Calculated properties

Si2H6 adsorbed on bare Cu(111), coverage 1.14 per nm², intact / rev-vdW-DF2 (remark: partly dissociated, with a bond stretched by over 18%; at best metastable, as a reacted form is lower in r2SCAN+rVV10) / shortest bond from adsorbate Si to surface Cu 2.37 Å